solute Al atom at the [1$\bar{1}$0] symmetric tilt CSL boundary Σ27(115) in fcc Cu, most stable solute configuration, Γ = 1/1.00 atoms/nm² | r2SCAN meta-GGA | smallest Al-Cu spacing around the Al solute 2.54 angstrom | Bader charge of solute Al 1.47 e | Voronoi volume V$_{V}$ of solute Al 12.8 Å^3